First-principles data

Compound & Case & Theory & Result \\
\hline
the second transition state in the aqueous cleavage of the Si-N bond of Si(NH2)3-NH2 (a cluster model of silicon nitride) by HF2⁻ & 2 further explicit waters, etchant at 1 mol/L, associative path; at this point: Si-N breaks & B3LYP-D4/C-PCM & length of the Si–N bond to the leaving group 2.665 Å; imaginary frequency (absolute value) 68 cm⁻¹ \\
the third transition state in the aqueous cleavage of the Si-N bond of SiF3-NHSi(CH3)3 (a cluster model of SiCN) by acid hydrolysis with H3O⁺ & 3 further explicit waters, etchant at 1 mol/L, associative path; at this point: H transfer & B3LYP-D4/C-PCM & length of the Si–N bond to the leaving group 1.836 Å; imaginary frequency (absolute value) 247 cm⁻¹ \\
first saddle point along the path for aqueous-phase Si–N cleavage by H$_{2}$PO$_{4}$⁻ in a Si(NHSiH$_{3}$)(NH$_{2}$)$_{2}$–NHSiH$_{3}$ cluster representing silicon nitride & 3 further explicit waters, etchant at 1 mol/L, associative path; at this point: Si-O forms & B3LYP-D4/C-PCM & length of the Si–N bond to the leaving group 1.744 Å; imaginary frequency (absolute value) 76 cm⁻¹; d(Si–O) of the forming bond 2.377 Å; bond angle between the attacking and departing groups 179 deg \\
second activated complex formed as water breaks the Si–N bond of Si(OH)$_{3}$-NHSi(NH$_{2}$)$_{3}$ (a cluster mimicking silicon nitride) with the help of H$_{3}$PO$_{4}$ in an aqueous medium & 3 further explicit waters, etchant at 1 mol/L, associative path; at this point: H transfer & B3LYP-D4/C-PCM & length of the Si–N bond to the leaving group 1.749 Å; imaginary frequency (absolute value) 369 cm⁻¹ \\
second transition state for Si–N bond breaking in SiCN wet etching by aqueous HF with H$_{3}$O⁺ (cluster model SiF$_{3}$-N(CH$_{3}$)$_{2}$) & 3 further explicit waters, etchant at 1 mol/L, its parts already together, associative path; at this point: Si-O forms & B3LYP-D4/C-PCM & length of the Si–N bond to the leaving group 1.940 Å; imaginary frequency (absolute value) 68 cm⁻¹; d(Si–O) of the forming bond 2.813 Å; bond angle between the attacking and departing groups 80 deg \\
the fourth transition state in the aqueous cleavage of the Si-N bond of SiF2-NH in the ring SiF2NH(SiH2NH)3 (a cluster model of silicon nitride) by water (helped by H3PO4) & 3 further explicit waters, etchant at 1 mol/L, associative path; at this point: H transfer & B3LYP-D4/C-PCM & length of the Si–N bond to the leaving group 1.948 Å; imaginary frequency (absolute value) 226 cm⁻¹ \\
gas-phase ligand exchange SiH2I2 + Al(N(CH3)2)3 → SiH2IN(CH3)2 + Al(N(CH3)2)2I & - & ωB97X-D3(BJ) & Si-N distance (new bond, first product) 1.70 Å; BO_Mayer(Si–N) of the new bond in product 1 1.20; partial atomic charge (Hirshfeld) on Si in product 1 0.32 e; interatomic distance R(Al-I) of the newly created bond in the second product 2.46 Å; Mayer bond order of the new Al-I bond in the second product 1.13; Hirshfeld charge of the aluminum atom in the second product 0.52 e \\
gas-phase ligand exchange SiH(N(CH$_{3}$)$_{2}$)3 + Si$_{2}$H$_{6}$ ⟶ SiH$_{2}$(N(CH$_{3}$)$_{2}$)2 + CH$_{3}$N(CH$_{3}$)SiH$_{2}$SiH$_{3}$ & - & ωB97X-D3(BJ) & distance between the Si and N atoms of the reacting bond in the first reactant 1.72 Å; Mayer bond order in reactant 1 of the Si–N bond involved in the reaction 1.14; atomic charge of Si in the first reactant from Hirshfeld population analysis 0.41 e; bond distance d(Si–H) (reactant 2, reacting bond) 1.49 Å; MBO(Si–H) for the reacting bond in the second reactant 0.95; q$_{Hirshfeld}$(Si) at the reaction site in reactant 2 0.2 e \\
second intermediate in the aqueous cleavage of the Si-N bond of SiF$_{3}$-N(CH$_{3}$)$_{2}$ (a cluster model of SiCN) by water (helped by H$_{3}$PO$_{4}$) & 3 further explicit waters, etchant at 1 mol/L, associative path; at this point: adduct & B3LYP-D4/C-PCM & length of the Si–N bond to the leaving group 1.976 Å \\
the third intermediate in the aqueous cleavage of the Si-N bond of Si(NH2)2(OH)-NHSiH3 (a cluster model of silicon nitride) by HF2⁻ & 4 further explicit waters, etchant at 1 mol/L, associative path; at this point: adduct & B3LYP-D4/C-PCM & length of the Si–N bond to the leaving group 2.098 Å; new Si–F bond length 1.704 Å; angle between the newly bound group and the leaving group at the reaction center 178 deg \\
first saddle point for H$_{3}$O⁺ acid hydrolysis of the Si-N bond of SiF$_{3}$-N(SiH$_{3}$)$_{2}$, a cluster model of silicon nitride, in water & 1 further explicit water, etchant at 1 mol/L, associative path; at this point: Si-O forms & B3LYP-D4/C-PCM & length of the Si–N bond to the leaving group 1.685 Å; imaginary frequency (absolute value) 100 cm⁻¹; d(Si–O) of the forming bond 2.358 Å; bond angle between the attacking and departing groups 83 deg \\
second intermediate in the aqueous cleavage of the Si-N bond of Si(NH$_{2}$)$_{3}$-NH$_{2}$ (a cluster model of silicon nitride) by acid hydrolysis with H$_{3}$O⁺ & 4 further explicit waters, etchant at 1 mol/L, associative path; at this point: adduct & B3LYP-D4/C-PCM & length of the Si–N bond to the leaving group 1.725 Å; new Si–O bond length 1.785 Å; angle between the newly bound group and the leaving group at the reaction center 94 deg \\
third transition state (TS3) in the aqueous cleavage of the Si-N bond of Si(OH)$_{3}$-N(CH$_{3}$)SiH$_{3}$, a cluster model of SiCN, by F⁻ & 3 further explicit waters, etchant at 1 mol/L, associative path; at this point: H transfer & B3LYP-D4/C-PCM & length of the Si–N bond to the leaving group 2.074 Å; imaginary frequency (absolute value) 724 cm⁻¹ \\
TS2 for Si–N bond cleavage in Si(NHSiH$_{3}$)(NH$_{2}$)$_{2}$–NH$_{2}$ (silicon nitride cluster model) by H$_{2}$PO$_{4}$⁻ in water & 3 further explicit waters, etchant at 1 mol/L, associative path; at this point: Si-N breaks & B3LYP-D4/C-PCM & length of the Si–N bond to the leaving group 2.678 Å; imaginary frequency (absolute value) 118 cm⁻¹ \\
first transition state in the aqueous cleavage of the Si-N bond of Si(OSiH3)(NH2)2-NHSiH3 (a cluster model of silicon oxynitride) by water (helped by NH3) & 3 further explicit waters, etchant at 1 mol/L, associative path; at this point: Si-O forms & B3LYP-D4/C-PCM & length of the Si–N bond to the leaving group 1.723 Å; imaginary frequency (absolute value) 94 cm⁻¹; d(Si–O) of the forming bond 2.388 Å; bond angle between the attacking and departing groups 82 deg \\
intermediate in the aqueous cleavage of the Si-N bond of Si(OH)$_{3}$-NH$_{2}$ (a cluster model of silicon nitride) by HF$_{2}$⁻ & 4 further explicit waters, etchant at 1 mol/L, associative path; at this point: adduct & B3LYP-D4/C-PCM & length of the Si–N bond to the leaving group 1.966 Å; new Si–F bond length 1.732 Å; angle between the newly bound group and the leaving group at the reaction center 177 deg \\
second intermediate in the aqueous cleavage of the Si-N bond of SiCl(OH)2-NHSiH3 (a cluster model of nitride with leftover Cl) by HF with H3PO4 & 3 further explicit waters, etchant at 1 mol/L, its parts already together, associative path; at this point: adduct & B3LYP-D4/C-PCM & length of the Si–N bond to the leaving group 1.842 Å \\
third intermediate in the aqueous cleavage of the Si-N bond of Si(OH)2F-NHSiH3 (a cluster model of silicon nitride) by OH⁻ with N(CH3)4⁺ & 3 further explicit waters, etchant at 1 mol/L, its parts already together, associative path; at this point: adduct & B3LYP-D4/C-PCM & length of the Si–N bond to the leaving group 2.086 Å \\
second reaction intermediate (IM2) in the aqueous-phase Si–N scission of the SiBN model cluster SiF$_{3}$-NHBH$_{2}$ by H$_{3}$PO$_{4}$ & 3 further explicit waters, etchant at 1 mol/L, associative path; at this point: adduct & B3LYP-D4/C-PCM & length of the Si–N bond to the leaving group 2.042 Å; new Si–O bond length 1.649 Å; angle between the newly bound group and the leaving group at the reaction center 85 deg \\
the fourth intermediate in the aqueous cleavage of the Si-N bond of Si(OSiH3)2(NH2)-NHSiH3 (a cluster model of silicon oxynitride) by water (helped by NH3) & 3 further explicit waters, etchant at 1 mol/L, associative path; at this point: adduct & B3LYP-D4/C-PCM & length of the Si–N bond to the leaving group 1.995 Å \\
Si(CH$_{3}$)$_{3}$(NH$_{2}$) + NH$_{3}$ → Si(CH$_{3}$)$_{2}$(NH$_{2}$)$_{2}$ + CH$_{4}$ (gas-phase protonolysis) & - & ωB97X-D3(BJ) & Si-N distance (new bond, first product) 1.72 Å; BO_Mayer(Si–N) of the new bond in product 1 1.18; partial atomic charge (Hirshfeld) on Si in product 1 0.43 e; interatomic distance R(H-C) of the newly created bond in the second product 1.10 Å; Mayer bond order of the new H-C bond in the second product 1.00 \\
the second intermediate in the aqueous cleavage of the Si-N bond of Si(NH2)3-NH2 (a cluster model of silicon nitride) by NH3 & 3 further explicit waters, etchant at 1 mol/L, associative path; at this point: adduct & B3LYP-D4/C-PCM & length of the Si–N bond to the leaving group 1.945 Å \\
the fourth intermediate in the aqueous cleavage of the Si-N bond of Si(SiH3)2(NH2)-NHSiH3 (a cluster model of silicon-rich nitride) by water (helped by H3PO4) & 3 further explicit waters, etchant at 1 mol/L, associative path; at this point: adduct & B3LYP-D4/C-PCM & length of the Si–N bond to the leaving group 2.019 Å \\
second intermediate in the aqueous cleavage of the Si-N bond of Si(NHSiH3)(NH2)2-NHSiH3 (a cluster model of silicon nitride) by two HF & 3 further explicit waters, etchant at 1 mol/L, its parts already together, associative path; at this point: adduct & B3LYP-D4/C-PCM & length of the Si–N bond to the leaving group 1.722 Å; new Si–F bond length 1.725 Å; angle between the newly bound group and the leaving group at the reaction center 90 deg \\
the second transition state in the aqueous cleavage of the Si-N bond of Si(CH2SiH3)(OH)2-NHSiH3 (a cluster model of SiCN) by HF2⁻ with NH4⁺ & 3 further explicit waters, etchant at 1 mol/L, its parts already together, associative path; at this point: Si-N breaks & B3LYP-D4/C-PCM & length of the Si–N bond to the leaving group 2.486 Å; imaginary frequency (absolute value) 141 cm⁻¹ \\
the first intermediate in the aqueous cleavage of the Si-N bond of Si(NH2)2(OH)-N(SiH3)2 (a cluster model of silicon nitride) by HF2⁻ with NH4⁺ & 3 further explicit waters, etchant at 1 mol/L, its parts already together, associative path; at this point: adduct & B3LYP-D4/C-PCM & length of the Si–N bond to the leaving group 1.764 Å; new Si–F bond length 1.736 Å; angle between the newly bound group and the leaving group at the reaction center 95 deg \\
the transition state of the gas-phase silylation Al(N(CH3)2)3 + Si2H6 → Al(N(CH3)2)2(SiH3) + SiH3N(CH3)2 & singlet path & ωB97X-D3(BJ) & bond-forming Si···N distance 1.96 Å; Mayer bond order of the developing silicon–nitrogen bond 0.60 \\
fourth intermediate in the aqueous cleavage of the Si-N bond of SiF3-NHSi(OH)3 (a cluster model of silicon nitride) by water (helped by H3PO4) & 3 further explicit waters, etchant at 1 mol/L, associative path; at this point: adduct & B3LYP-D4/C-PCM & length of the Si–N bond to the leaving group 1.995 Å \\
the first intermediate in the aqueous cleavage of the Si-N bond of Si(NHSiH3)(OH)2-NHSiH3 (a cluster model of silicon nitride) by water (helped by NH3) & 3 further explicit waters, etchant at 1 mol/L, associative path; at this point: adduct & B3LYP-D4/C-PCM & length of the Si–N bond to the leaving group 1.774 Å \\
TS-4 in the aqueous OH⁻ etching of silicon nitride, modelled as Si-N bond cleavage in the SiF$_{3}$-NHSiH$_{3}$ cluster & 6 further explicit waters, etchant at 1 mol/L, associative path; at this point: Si-N breaks & B3LYP-D4/C-PCM & length of the Si–N bond to the leaving group 2.926 Å; imaginary frequency (absolute value) 62 cm⁻¹ \\